{"formula": "Cu", "sg": "Fm-3m", "case": "solute Mg on the (100) surface, unreconstructed, with the step along [011], on the vicinal (9 -1 1) surface with terraces 11.4 Å wide, one Mg per 7.6 Å of step, with Mg in place of a step-edge Cu atom", "xc": "GGA-PBEsol", "height h above the ideal (unrelaxed) step edge [Å]": 0.28, "lateral distance from the unrelaxed step edge (positive towards the lower terrace) [Å]": 0.05, "shortest Mg-Cu interatomic distance [Å]": 2.61}